Computed values

compound	space group	case	theory	remark	overall reaction energy per atom removed [eV]
(0001) LaF3	-	reaction La* + 3 F* + 2 HCl(g) → La vacancy + LaFCl2(g) + 2 HF(g) at a top La atom (originally bonded to 9 F), surface unit cell of 1.33 nm²	r2SCAN+rVV10	this method missed its lab check on which materials etch	6.36
CoCl2 in its bulk form	R-3m	etch reaction CoCl2(s) + CH4(g) → CoCl(CH3)(g) + HCl(g)	rev-vdW-DF2//r2SCAN+rVV10	only r2SCAN+rVV10 has a lab check's verdict	3.78
bulk Mo	Im-3m	etch reaction Mo(s) + 3 CO(g) → Mo(CO)3(g)	rev-vdW-DF2//r2SCAN+rVV10	only r2SCAN+rVV10 has a lab check's verdict	0.25
AlF3 in its bulk form	R-3c	etch reaction AlF3(s) + pyridine(g) → AlF3(py)(g) (py = pyridine)	rev-vdW-DF2//r2SCAN+rVV10	only r2SCAN+rVV10 has a lab check's verdict	0.99
amorphous HfF4	-	reaction Hf* + 4 F* + 3 HBr(g) → Hf vacancy + HfFBr3(g) + 3 HF(g) at a top Hf atom (originally bonded to 6 F), 1.39 nm² cell	r2SCAN+rVV10	this method missed its lab check on which materials etch; one site of one small amorphous model	3.55
fluorine-terminated m-HfO2(-111) with a F surface density of 18.3 nm⁻²	-	reaction Hf* + 4 F* + 3 SiCl4(g) → Hf vacancy + HfFCl3(g) + 3 SiFCl3(g) at a top Hf atom (originally bonded to already come out onto the surface, 6.3 Å from its site, and has 6 F), rebuilt surface structure, A_cell = 1.31 nm²	ωB97M-V//r2SCAN+rVV10	r2SCAN+rVV10 missed its lab check on which materials etch; the surface has many rebuilt forms, and lower ones may exist; the surface is metastable, as it has a lower form	1.94
MgF2 in its bulk form	P42/mnm	etch reaction MgF2(s) + HBr(g) → MgFBr(g) + HF(g)	rev-vdW-DF2//r2SCAN+rVV10	only r2SCAN+rVV10 has a lab check's verdict	3.60
ZrF4 in its bulk form	C2/c	etch reaction ZrF4(s) + 2 HI(g) → ZrF2I2(g) + 2 HF(g)	HSE06-D3(BJ)//r2SCAN+rVV10	only r2SCAN+rVV10 has a lab check's verdict	2.73
amorphous HfO2 with 6.7 F/nm²	-	reaction Hf* + 4 F* + 2 HI(g) → Hf vacancy + HfF2I2(g) + 2 HF(g) at a top Hf atom (originally bonded to 5 F and 1 O), surface unit cell of 1.19 nm²	HSE06-D3(BJ)//r2SCAN+rVV10	r2SCAN+rVV10 missed its lab check on which materials etch; one patch of a glass that a learned potential made; the surface is metastable, as it has a lower form	4.43
CaF2 in its bulk form	Fm-3m	etch reaction CaF2(s) + CH4(g) → CaF(CH3)(g) + HF(g)	RPBE//r2SCAN+rVV10	only r2SCAN+rVV10 has a lab check's verdict	5.84
fluorinated α-Al2O3(0001), with 15.3 F per nm²	-	reaction Al* + 3 F* + HCl(g) → Al vacancy + AlF2Cl(g) + HF(g) at a top Al atom (originally bonded to 3 O and 3 F), 1.37 nm² cell	HSE06-D3(BJ)//r2SCAN+rVV10	r2SCAN+rVV10 missed its lab check on which materials etch	4.76
bare β-Ga2O3(010)	-	reaction Ga* + 3 Htfac(g) → Ga vacancy holding 3 H + Ga(tfac)3(g) (tfac = trifluoroacetylacetonate) at a top Ga atom (originally bonded to 3 O), 1.37 nm² cell	RPBE//r2SCAN+rVV10	r2SCAN+rVV10 missed its lab check on which materials etch; the surface is metastable, as it has a lower form	-3.05
fluorinated bixbyite In2O3(111), with 3.4 F per nm²	-	reaction In* + 3 F* + C2H6(g) → In vacancy + InF2(C2H5)(g) + HF(g) at a top In atom (originally bonded to 3 O and 3 F), 1.78 nm² cell	r2SCAN+rVV10	this method missed its lab check on which materials etch	7.10
NiCl2 in its bulk form	R-3m	etch reaction NiCl2(s) + 2 PMe3(g) → NiCl2(PMe3)2(g)	HSE06-D3(BJ)//r2SCAN+rVV10	only r2SCAN+rVV10 has a lab check's verdict; another spin state is close in energy	-0.46
six-coordinated surface site of GaF3(01-12)	-	reaction Ga* + 3 F* + Hacac(g) → Ga vacancy + GaF2(acac)(g) + HF(g) at a top Ga atom (originally bonded to 6 F), surface unit cell of 2.01 nm²	HSE06-D3(BJ)//r2SCAN+rVV10	r2SCAN+rVV10 missed its lab check on which materials etch	3.04
PdCl2 in its bulk form	Pnnm	etch reaction PdCl2(s) + TMEDA(g) → PdCl2(TMEDA)(g) (TMEDA = tetramethylethylenediamine)	r2SCAN+rVV10	-	-0.47
fluorinated rutile SnO2(110) (9.3 F/nm²)	-	reaction Sn* + 4 F* + 4 SiCl4(g) → Sn vacancy + SnCl4(g) + 4 SiFCl3(g) at a top Sn atom (originally bonded to 5 O and 1 F), surface unit cell of 1.29 nm²	ωB97M-V//r2SCAN+rVV10	r2SCAN+rVV10 missed its lab check on which materials etch; sensitive to the slab's thickness; the last uptake includes an O atom's return to its site	2.32
(100) LiF	-	reaction Li* + F* + Sn(acac)2(g) → Li vacancy + Li(acac)(g) + SnF(acac)(g) at a top Li atom (originally bonded to 5 F), surface unit cell of 1.18 nm²	ωB97M-V//r2SCAN+rVV10	r2SCAN+rVV10 missed its lab check on which materials etch	3.17
LaCl3(10-10)	-	reaction La* + 3 Cl* + Hhfac(g) → La vacancy + LaCl2(hfac)(g) + HCl(g) at a top La atom (originally bonded to 8 Cl), 1.96 nm² cell	rev-vdW-DF2//r2SCAN+rVV10	r2SCAN+rVV10 missed its lab check on which materials etch	3.95
fluorinated wurtzite ZnO(10-10), with 11.9 F per nm²	-	reaction Zn* + 2 F* + 2 CH3CN(g) → Zn vacancy + ZnF2(CH3CN)2(g) at a top Zn atom (originally bonded to 4 F and 1 O), 1.34 nm² cell	rev-vdW-DF2//r2SCAN+rVV10	not checked against measurements; the surface is metastable, as it has a lower form	1.27
(110) ZnF2	-	reaction Zn* + 2 F* + 2 CO(g) → Zn vacancy + ZnF2(CO)2(g) at a top Zn atom (originally bonded to 5 F), surface unit cell of 1.65 nm²	RPBE//r2SCAN+rVV10	not checked against measurements	1.70
amorphous ZrF4	-	reaction Zr* + 4 F* + HCl(g) → Zr vacancy + ZrF3Cl(g) + HF(g) at a top Zr atom (originally bonded to 6 F), 1.39 nm² cell	HSE06-D3(BJ)//r2SCAN+rVV10	r2SCAN+rVV10 missed its lab check on which materials etch; one site of one small amorphous model	2.88
(010) YF3	-	reaction Y* + 3 F* + 3 Si(CH3)3(OCH3)(g) → Y vacancy + Y(OCH3)3(g) + 3 SiF(CH3)3(g) at a top Y atom (originally bonded to 8 F), surface unit cell of 1.66 nm²	RPBE//r2SCAN+rVV10	r2SCAN+rVV10 missed its lab check on which materials etch	3.53
bulk La2O3	P-3m1	etch reaction 1/2 La2O3(s) + 3 HCl(g) + 2 PMe3(g) → LaCl3(PMe3)2(g) + 1.5 H2O(g)	ωB97M-V//r2SCAN+rVV10	only r2SCAN+rVV10 has a lab check's verdict; the last uptake includes an O atom's return to its site	-1.57
AlOF in the amorphous phase	-	reaction Al* + 3 F* + 2 CH4(g) → Al vacancy + AlF(CH3)2(g) + 2 HF(g) at a top Al atom (originally bonded to 4 F and 2 O), rebuilt surface structure, A_cell = 1.39 nm²	RPBE//r2SCAN+rVV10	r2SCAN+rVV10 missed its lab check on which materials etch; one site of one small amorphous model	6.59
ScF3(100) at its fivefold site	-	reaction Sc* + 3 F* + pyridine(g) → Sc vacancy + ScF3(py)(g) (py = pyridine) at a top Sc atom (originally bonded to 5 F), 1.62 nm² cell	r2SCAN+rVV10	not checked against measurements; the vacancy's form may be peculiar to r2SCAN+rVV10	3.80
(111) surface of copper with one adatom	-	reaction Cu* + 2 HCl(g) + TMEDA(g) → CuCl2(TMEDA)(g) + H2(g) (TMEDA = tetramethylethylenediamine) at the added Cu atom (originally bonded to 3 Cu), surface unit cell of 1.37 nm²	rev-vdW-DF2//r2SCAN+rVV10	not checked against measurements	-1.11
(0001) surface of cobalt with one adatom	-	reaction Co* + 2 CH3COOH(g) → Co(CH3COO)2(g) + H2(g) at the added Co atom (originally bonded to 3 Co), surface unit cell of 1.31 nm²	RPBE//r2SCAN+rVV10	not checked against measurements; another spin state is close in energy	0.68
CuCl in its bulk form	F-43m	etch reaction CuCl(s) + CNCH3(g) → CuCl(CNCH3)(g)	RPBE//r2SCAN+rVV10	only r2SCAN+rVV10 has a lab check's verdict	-0.97